Formula & Symmetry & Case & Functional & Mean nearest-neighbour (NN) spacing [Å] & z_max − z_min of the slab's atomic positions [Å] & Minimum distance between any two atoms [Å] \\
\hline
Al₂O₃ & R3m & (11-20) surface plane, 9.0 Å thick layer & GGA-PBEsol & 1.802 & 8.666 & 1.706 \\